At the r²SCAN+rVV10 level, the reaction P(SiH3)3(g) → P(SiH3)2* + SiH3* (dissociative adsorption) at the two atoms of one dimer (bare Ge and bare Ge) on otherwise H-terminated Ge(001)-(2×1) (2.56 nm² cell) shows a P-Ge bond length of the newly formed bond in the product of 2.35 Å and a Si-Ge bond length of the newly formed bond in the product of 2.38 Å.